amorphous Ga-Zn oxide (Ga:Zn = 1:1), 12 O atoms (those within 4 Å of the defect) at an O vacancy (charge +2; the missing O was bonded to 4 Zn; nearest metals Zn at 2.3 Å, Zn at 2.5 Å, Zn at 2.7 Å, Zn at 2.7 Å and Ga at 3.3 Å); r²SCAN (remark: not checked against measurements; a learned potential made the glass; without the cell's charged background, about 0.2 eV higher per unit of positive charge); average O 1s XPS binding-energy shift (initial-state approximation, referenced to the same atoms without the defect): 0.25 eV
α-cristobalite SiO2(101) with 4.9 single silanols per nm², C atom (in C10H24N3O3W; bonded to N and 3 C; one of 2 alike) of the adsorbed product of the step O-W(NtBu)2(NMe2)* + O3 → O-W(NtBu)2(NMeCH2-OOOH)* (earlier: W(NtBu)2(NMe2)2 binds at O-H and loses NMe2 as HNMe2), coverage 0.61 per nm²; PBEsol ΔSCF on r²SCAN+rVV10 geometries (remark: its lab check passed, but had no case like this; the product may have lower forms); C 1s binding energy (referenced to the vacuum level of the adsorbate-free surface, calibrated to one measured line): 291.43 eV
HfO$_2$(-111) (monoclinic, clean surface), band of the rock of CH3 bonded to Si (mixed with the antisymmetric Si-C stretch of CH3 bonded to Si; the 3rd highest in wavenumber of 3 such; 3 modes per cell) at the reacting site after the step SiMe3Cl → SiMe3* + Cl*, cell area 1.3 nm²; rev-vdW-DF2 (remark: such values missed their lab check in r2SCAN+rVV10; the product may have lower forms); intensity-weighted average harmonic wavenumber: 670 cm^-1
α-Al2O3 in R-3c, Mg on Al's site next to interstitial Cu, in its lowest form at each charge; HSE (remark: the supercell may bias an open shell's anisotropy; not checked against measurements); thermodynamic transition level ε(+1/0) relative to the valence band maximum at a hydrostatic volumetric strain of -1.5%: 3.301 eV; thermodynamic transition level ε(+1/0) relative to the valence band maximum at a hydrostatic volumetric strain of +1.5%: 3.310 eV; ε(+1/0) − E$_{VBM}$ at -2% biaxial (001) strain: 3.339 eV; ε(+1/0) − E$_{VBM}$ at +2% biaxial (001) strain: 3.040 eV; ε(+1/0) − E$_{VBM}$ for the lowest-energy orientation under [100] uniaxial stress at -1% strain: 3.332 eV; ε(+1/0) − E$_{VBM}$ for the lowest-energy orientation under [100] uniaxial stress at +1% strain: 3.291 eV
reaction TiCpCl3(g) + 17/3 SiH2Cl2(g) → TiSi2(s) + 5/3 CH3CCH(g) + 11/3 SiCl2(g) + 4/3 H2(g) + 7 HCl(g); r²SCAN+rVV10//rev-vdW-DF2 (remark: this method missed its lab check, putting depositions too far uphill); electronic energy change of the reaction, ΔE: 14.99 eV; Gibbs reaction energy at 200 °C, all gases at 1 bar each: 9.86 eV; Gibbs reaction energy at 300 °C, all gases at 1 bar each: 8.87 eV; Gibbs reaction energy at 400 °C, all gases at 1 bar each: 7.88 eV
4H-silicon carbide, ruthenium replacing silicon, 4H, hex. Si site, net charge +1, 1 unpaired spin, excl. free-carrier scattering, orientation avg.; HSE06 (partly with r²SCAN force constants) + T-matrix and Boltzmann transport (remark: the same calculation in r2SCAN missed its lab check on dopants that give free carriers; the defect's scattering is probably a little low; leaves out scattering by the defect's spin or reorientation; rough, as its electronic state depends on the k-points; the force constants are rough); κ$_{ph}$ (T = 300 K, n$_{def}$ = 1 × 10¹⁷ cm⁻³): 466 W/mK; κ$_{lat}$(300 K) at a defect concentration of 1×10¹⁸ cm⁻³: 431 W/mK; lattice thermal conductivity at 300 K for a defect concentration of 1 × 10¹⁹ cm⁻³: 328 W/mK; phonon thermal conductivity at 300 K and a defect density of 1 × 10²⁰ cm⁻³: 174 W/mK
amorphous InZnO_x (In/Zn = 1/3), O atom (neighbours Zn at 2.00 Å (which has 4 O), Zn at 2.00 Å (4 O), Zn at 2.09 Å (4 O), In at 2.16 Å (5 O); 3.21 Å from the defect) at an O vacancy (charge 0; the missing O was bonded to 2 In and 2 Zn; nearest metals In at 1.5 Å, In at 2.0 Å, Zn at 2.5 Å, Zn at 2.9 Å and Zn at 3.0 Å), smeared by 1 eV, energy axis anchored to the peak position measured for ZnO; r²SCAN with a full core hole (remark: such values missed their lab check; a learned potential made the glass; includes a lasting rearrangement of the glass); O K-edge XANES onset energy at σ = 0.25 Mb: 532.04 eV; O K-edge XAS centroid (528–548 eV): 538.29 eV; O K-edge NEXAFS peak position (1st of 2): 533.5 eV; energy position of oxygen K-edge XANES peak 2 of 2: 545.0 eV
calcium- and germanium-codoped wurtzite AlN, with 4.17% and 4.17% of cation sites occupied, respectively, 0 GPa, one Al$_{44}$Ca$_2$Ge$_2$N$_{48}$ quasirandom supercell, spatially uniform +P to −P switching through P6_3/mmc; r²SCAN+rVV10; mean distance moved by the anions relative to the cations: 1.185 angstrom; effective charge of an anion over its travel: -2.98 e
reaction Ru(PhEt)(chd)* + O* → Ru(PhEt)* + cyclo[CH(O)CH2CH2CHCHCH]* on Ru(0001) precovered with 5.0 O per nm², 1.59 nm² cell, PhEt: ethylbenzene, chd: 1,3-cyclohexadiene; optB88-vdW//rev-vdW-DF2 (remark: the same calculation in rev-vdW-DF2 missed its lab check on clean surfaces' barriers; the barrier may be too high, as the path starts above the reactants' lowest state; the path may rise further; only an estimate, as no saddle converged); activation energy relative to the separately adsorbed reactants: 2.70 eV
C5H5 adsorbate layer on the rhodium (100) surface, surface cell area 1.82 nm²; optB88-vdW//rev-vdW-DF2 (remark: not checked against measurements; at best metastable in rev-vdW-DF2; a forced packing, past saturation); integral formation energy per adsorbate at 4.4 nm⁻², CH$_4$(g)/H$_2$(g) references: 4.65 eV
cubic boron arsenide, interstitial gold; DD-RSH-CAM (remark: a lower state may be missing; spin-orbit coupling matters here, and is left out; less sure for a partly filled d or f shell; a charge may not be stable; this method missed its lab check); (+/0) defect level above the top of the valence band: 1.35 eV; (+/0) defect level below the bottom of the conduction band: 0.45 eV
clean AlN(10-10) slab, surface Al atom (bonded to 3 N, and to N of the adsorbate; 0.1 Å above the adsorbate-free surface's top heavy atom; one of 3 alike) beside reacted W(NtBu)2(NMe2)2 (split into C10H24N3W (on Al and N) and C2H6N (on Al)), 0.59 nm⁻² coverage; r²SCAN ΔSCF on r²SCAN+rVV10 geometries (remark: its lab check passed, but had no case like this; other products may be lower); ΔBE(Al 2p3/2) vs. the substrate peak: 0.10 eV; initial-state contribution to the substrate-referenced aluminum 2p3/2 binding-energy shift: 0.09 eV; final-state component of the Al 2p3/2 CLS (referenced to the substrate line): 0.01 eV
Ta(HI)(NH)I$_4$(ads) → Ta(NH)I$_4$(ads) + HI(ads) on ε-TaN(10-11) (N termination); rev-vdW-DF2 (remark: this method missed its lab check; further bonds break past the saddle); transition-state energy relative to the adsorbed reactant: 0.01 eV
initially bare monoclinic WO3(001), after replacing 5.5 O per nm² by 2 F each, removal of one surface atom as WO2F2(g), 1.08 nm² cell; r²SCAN+rVV10 (remark: not checked against measurements; a rebuilt layer, which a real surface needn't reach; an upper bound); lowest removal energy found among the sites, with any ligands supplied by the surface: 2.14 eV
gaseous CoCp(CO)(N2), name: carbonyl(cyclopentadienyl)(dinitrogen)cobalt; G0W0@ωB97X-D3(BJ)//ωB97X-D3(BJ) (remark: not checked against measurements; a ground state's spin is unsure); binding energy of occupied level 7 counted down from the HOMO, degenerate levels counted once: 13.3 eV; binding energy of occupied level 8 counted down from the HOMO, degenerate levels counted once: 13.8 eV; binding energy of occupied level 9 counted down from the HOMO, degenerate levels counted once: 14.3 eV; binding energy of occupied level 10 counted down from the HOMO, degenerate levels counted once: 15.2 eV; binding energy of occupied level 11 counted down from the HOMO, degenerate levels counted once: 15.3 eV; binding energy of occupied level 12 counted down from the HOMO, degenerate levels counted once: 15.8 eV
PtSSe on HfS$_2$ with the Se plane at the interface (Se-Pt-S upward), AbC CbA stacking, registry given bottom first, anions in caps, strained to a shared lattice constant a; rev-vdW-DF2 (remark: not checked against measurements; sensitive to the choice of valence shells); stacking energy with respect to AbC AcB: 72.60 meV per unit cell; vertical distance between the nearest atomic planes of adjacent layers: 3.596 angstrom
gaseous W((CH3)3CN)2(N(CH3)2)2; ωB97X-D3(BJ); μ$_{tot}$: 0.29 D
clean TiN(100) slab, C atom (bonded to H and 2 C; one of 3 alike) of intact adsorbed benzaldehyde, 0.86 nm⁻² coverage; PBEsol ΔSCF on r²SCAN+rVV10 geometries (remark: not checked against measurements); core-level C 1s binding-energy shift (relative to C bonded to H and 2 C in gaseous benzaldehyde, a mean over 3 such atoms, after adding the adsorbate-free surface's work function): -3.24 eV
amorphous InGaO_x (In/Ga = 1/5), Ga atom (bonded to 4 O; 2.89 Å from the defect) at interstitial H (charge -1; as a hydroxyl; nearest metals Ga at 2.4 Å, In at 2.6 Å, Ga at 2.7 Å, Ga at 2.9 Å and Ga at 2.9 Å); r²SCAN (remark: not checked against measurements; a learned potential made the glass; metals trap two of the electrons, and in HSE06 such forms are almost never as stable as charge +1; without the cell's charged background, about 0.2 eV higher per unit of positive charge; with the core hole its sign may differ); ΔE$_B$(Ga 1s, initial state) with respect to the pristine-film Ga average: 0.02 eV; defect-induced initial-state shift in the Ga 1s binding energy of the same atom: 0.24 eV
amorphous In-Ga-Zn-O (In:Ga:Zn = 1:3:6), Zn atom (bonded to 4 O; 3.88 Å from the defect) at interstitial H (charge -1; as a hydroxyl; nearest metals Ga at 2.3 Å, Zn at 2.3 Å, Zn at 2.6 Å, Zn at 2.7 Å and Zn at 2.8 Å); HSE06 on r²SCAN geometries (remark: such values missed their lab check; a learned potential made the glass; metals trap two of the electrons, and in HSE06 such forms are almost never as stable as charge +1; the sign means little, as η is near 1); nuclear quadrupole coupling constant C_Q of ⁶⁷Zn: -21.2 MHz
SiH3(NiPr2) adsorbed on bare Ti(0001), coverage 0.84 per nm², reacted: split into SiC6H14N (on Ti) and 3 × H (on Ti), 3 Si-H bonds opened; r²SCAN+rVV10 (remark: this method missed its lab check; the slab's magnetism is unchecked; the slab's magnetism is probably much exaggerated; other products may be lower); reactive adsorption energy from the gas (negative if exothermic): -5.07 eV
Si(001)–HfO$_2$ interface, O atom (bonded to 1 Si at 1.59 Å and 1 Hf at 2.08 Å with an angle of 143°; 3.4 Å from the defect's centre; 1.0 Å into the amorphous HfO2 from the interface) at a Si dangling bond (backed by two Si and one O) with P in place of the Si (charge -2; 0.4 Å into the Si from the interface) in a stack; r²SCAN ΔSCF on HSE06 geometries (remark: atoms' shifts narrowly missed their lab check; one small model of the interface; includes a wider rearrangement of the stack); O 1s CLS vs. mean BE inside defect-free a-HfO$_2$: -0.88 eV
NH$_2$NH(ads) on Ir(111) with an initial EtCp coverage of 1.9 per nm², surface cell area 1.61 nm²; rev-vdW-DF2 (remark: this method missed its lab check on clean surfaces); formation energy w.r.t. NH$_3$(g) + H$_2$(g): 0.86 eV
amorphous InZnO_x (In/Zn = 2/1), O atom (neighbours Zn at 2.09 Å (which has 5 O), Zn at 2.14 Å (5 O), In at 2.22 Å (6 O), In at 2.25 Å (5 O); 2.76 Å from the defect) at an O vacancy with one H 3.6 Å away (charge 0; as H on metal; the missing O was bonded to 3 In; the metals nearest to the vacant site are In at 2.0 Å, In at 2.0 Å, In at 2.7 Å, In at 3.4 Å and In at 3.5 Å); LAK on r²SCAN geometries (remark: a learned potential made the glass; it may ionize in a larger cell; this form is never the stable one in HSE06); s-channel spin population in the atom's projector augmented-wave sphere: 0.005 electrons; p-electron spin moment of the atom within its PAW sphere: 0.053 electrons